Simulation summary

Compound  Space group  Theory  Result
MgSc$_{2}$Zn$_{3}$  P4/mmm, No. 123  DFT-r2SCAN  interband ε2 (0.5 eV) 33; interband ε2 (0.75 eV) 44; interband ε2 (1 eV) 37; interband ε2 (1.25 eV) 35; interband ε2 (1.5 eV) 31; interband ε2 (2 eV) 19
RuSc$_{2}$Zn$_{4}$  P4/nmm, No. 129  DFT-r2SCAN  interband ε2 (0.5 eV) 12; interband ε2 (0.75 eV) 25; interband ε2 (1 eV) 31; interband ε2 (1.25 eV) 41; interband ε2 (1.5 eV) 35; interband ε2 (2 eV) 23
AuGe$_{3}$Sr  I4mm, No. 107  DFT-r2SCAN  interband ε2 (0.5 eV) 36; interband ε2 (0.75 eV) 29; interband ε2 (1 eV) 30; interband ε2 (1.25 eV) 21; interband ε2 (1.5 eV) 19; interband ε2 (2 eV) 18
AgCoF$_{4}$  P-1, No. 2  r²SCAN+U  electrons per atom (filled shells, Ag 4d) 9.9; band centre from the valence band top (filled shells, Ag 4d) -0.80 eV; electrons per atom (filled shells, Co 3d) 6.7; band centre from the valence band top (filled shells, Co 3d) -5.82 eV; electrons per atom (filled shells, F 2p) 5.7; band centre from the valence band top (filled shells, F 2p) -4.19 eV